hexagonal gallium nitride, B-on-Ga substitution (B_Ga), charge 0, C3v symmetry, local vibrational mode: the 2nd highest of 4, degenerate | DFT-r2SCAN (remark: may lie within the host's longitudinal optical band) | ¹¹B→¹⁰B isotope shift of the harmonic frequency for the defect's B atom 13.6 cm⁻¹
4H-silicon carbide, O–H complex (O_C–H_i), 4H polytype, charge +1, C1 symmetry, local vibrational mode: the highest of 4, mainly a stretch of Si-H | DFT-r2SCAN (remark: the structure may be metastable in r2SCAN; rough, as the stretch pulls hard on its neighbours) | H→D isotope shift of the defect's harmonic vibrational frequency -625.8 cm⁻¹ | harmonic frequency ratio r = ω(H)/ω(D) for deuterium substitution of the defect's hydrogen 1.395
zinc-blende indium phosphide [F-43m], Cd–O complex (Cd_In–O_P), charge 0, C3v symmetry, local vibrational mode: the 2nd highest of 2, in a phonon gap | DFT-r2SCAN (remark: its lab check passed, but had no case like this; the structure may be metastable in r2SCAN) | Δω_harm (¹⁶O → ¹⁸O at the defect O) -10.0 cm⁻¹
monoclinic HfO2 [P21/c], Si on Hf's site next to interstitial H, charge +1, C1 symmetry, local vibrational mode: the 5th highest of 6, mainly a stretch of O-Si | DFT-r2SCAN (remark: its lab check passed, but had no case like this; may lie within the host's longitudinal optical band) | isotopic shift Δν in the harmonic approximation (³⁰Si relative to ²⁸Si at the Si atom of the defect) -11.1 cm⁻¹ | ¹⁶O → ¹⁸O isotope shift of the harmonic frequency for an O atom 1.66 Å from the defect Si atom -18.4 cm⁻¹
beta-gallium oxide [C2/m], S–H complex (S_O–H_i), charge +1, at a 3-fold site of O, C1 symmetry, local vibrational mode: the highest of 2, mainly a stretch of O-H | DFT-r2SCAN (remark: the structure may be metastable in r2SCAN; rough, as the stretch pulls hard on its neighbours) | H→D isotope shift of the defect's harmonic vibrational frequency -941.6 cm⁻¹ | harmonic frequency ratio r = ω(H)/ω(D) for deuterium substitution of the defect's hydrogen 1.375 | ¹⁶O → ¹⁸O isotope shift of the harmonic frequency for an O atom 0.98 Å from the defect H atom -10.8 cm⁻¹
2H-tungsten disulfide, H at an interstitial site (H_i), 2H polytype, at the measured lattice, charge -1, Cs symmetry, local vibrational mode: the highest of 4, mainly a stretch of S-H | DFT-r2SCAN (remark: rough, as the stretch pulls hard on its neighbours) | H→D isotope shift of the defect's harmonic vibrational frequency -435.4 cm⁻¹ | harmonic frequency ratio r = ω(H)/ω(D) for deuterium substitution of the defect's hydrogen 1.402
diamond cubic silicon, C–Zn complex (C_Si–Zn_Si), charge -1, Cs but nearly C3v symmetry, local vibrational mode: the 2nd highest of 3 | DFT-r2SCAN | harmonic isotope shift ν(¹³C) − ν(¹²C) for substitution of the defect C atom -20.6 cm⁻¹
diamond-cubic Ge [Fd-3m], Sb on Ge's site next to interstitial H, at the measured lattice, charge 0, C3v symmetry, local vibrational mode: the 2nd highest of 2, a bend or wag of H across its bond to Ge, 2-fold degenerate | DFT-r2SCAN (remark: the cell may be too small) | H→D isotope shift of the defect's harmonic vibrational frequency -219.5 cm⁻¹ | harmonic frequency ratio r = ω(H)/ω(D) for deuterium substitution of the defect's hydrogen 1.410
InGaZnO4 [P2/m], interstitial N, Ga and Zn ordered in rows, charge +2, C1 symmetry, local vibrational mode: the highest of 3 found about its light atoms | DFT-r2SCAN (remark: its lab check passed, but had no case like this; further local modes may be missing) | harmonic wavenumber shift Δν for ¹⁵N-for-¹⁴N substitution at the defect's nitrogen atom -26.0 cm⁻¹ | ¹⁶O → ¹⁸O isotope shift of the harmonic frequency for an O atom 1.34 Å from the defect N atom -15.7 cm⁻¹
beta-silicon nitride, C–C complex (C_N–C_Si), charge +2, C1 but nearly Cs symmetry, local vibrational mode: the highest of 3, shared by the defect's C and C | DFT-r2SCAN | harmonic vibrational frequency shift on substituting ¹³C for both ¹²C atoms of the defect -42.8 cm⁻¹
HfSiO4 (hafnium silicate) [I41/amd], Al–H complex (Al_Si–H_i), charge 0, C1 symmetry, local vibrational mode: the 2nd highest of 4, a bend or wag of H across its bond to O | DFT-r2SCAN (remark: may lie within the host's longitudinal optical band) | ¹⁶O → ¹⁸O isotope shift of the harmonic frequency for an O atom 0.98 Å from the defect H atom -2.5 cm⁻¹
c-indium oxide, Ga–H complex (Ga_In–H_i), charge +1, C1 symmetry, local vibrational mode: the highest of 4, mainly a stretch of O-H | DFT-r2SCAN (remark: rough, as the stretch pulls hard on its neighbours) | H→D isotope shift of the defect's harmonic vibrational frequency -919.2 cm⁻¹ | harmonic frequency ratio r = ω(H)/ω(D) for deuterium substitution of the defect's hydrogen 1.374 | ¹⁶O → ¹⁸O isotope shift of the harmonic frequency for an O atom 0.98 Å from the defect H atom -10.8 cm⁻¹
zinc-blende SiGe, H at an interstitial site (H_i), an ordered alloy, charge +1, C3v symmetry, local vibrational mode: the 2nd highest of 3, mostly of atoms other than the defect's H, in a phonon gap | DFT-r2SCAN (remark: its lab check passed, but had no case like this) | H→D isotope shift of the defect's harmonic vibrational frequency -2.4 cm⁻¹ | harmonic frequency ratio r = ω(H)/ω(D) for deuterium substitution of the defect's hydrogen 1.007 | harmonic frequency shift on substituting ³⁰Si for ²⁸Si at a neighboring site 1.56 Å from the defect H atom -7.3 cm⁻¹
HfZrO4 (HZO) [Pc], vacancy–H complex (V_Zr–H_i), polar orthorhombic phase, Hf and Zr in alternate (001) planes, charge -3, C1 symmetry, local vibrational mode: the highest of 2, mainly a stretch of O-H | DFT-r2SCAN | H→D isotope shift of the defect's harmonic vibrational frequency -1009.9 cm⁻¹ | harmonic frequency ratio r = ω(H)/ω(D) for deuterium substitution of the defect's hydrogen 1.374 | ¹⁶O → ¹⁸O isotope shift of the harmonic frequency for an O atom 0.97 Å from the defect H atom -12.0 cm⁻¹
Si2N2O [Cmc21], N on O's site next to O on N's site, charge 0, C1 symmetry, local vibrational mode: the 2nd highest of 2, in a phonon gap | DFT-r2SCAN (remark: its lab check passed, but had no case like this; may lie within the host's longitudinal optical band) | harmonic wavenumber shift Δν for ¹⁵N-for-¹⁴N substitution at the defect's nitrogen atom -2.3 cm⁻¹ | Δω_harm (¹⁶O → ¹⁸O at the defect O) -4.0 cm⁻¹
α-alumina, N–H complex (N_O–H_i), charge +1, C1 symmetry, local vibrational mode: the highest of 2, mainly a stretch of N-H | DFT-r2SCAN | H→D isotope shift of the defect's harmonic vibrational frequency -896.3 cm⁻¹ | harmonic frequency ratio r = ω(H)/ω(D) for deuterium substitution of the defect's hydrogen 1.373 | harmonic wavenumber shift Δν for ¹⁵N-for-¹⁴N substitution at the defect's nitrogen atom -6.5 cm⁻¹